Calculated properties

Compound & Case & Theory & Remark & Energy of reaction (final minus initial state) [eV] \\
\hline
O vacancy near the interface of the (001) face of monoclinic HfO$_{2}$ on amorphous SiO$_{2}$ & 2.2 Å into the amorphous SiO2 from interface 1, total charge 0, reaction: among the atoms of Si-Si + NH3, a step that breaks Si-Si and N-H and forms Hf-O, Hf-N, Hf-O, Si-O and Si-H & HISS & one path at one site in one model; not checked against measurements & -2.58 \\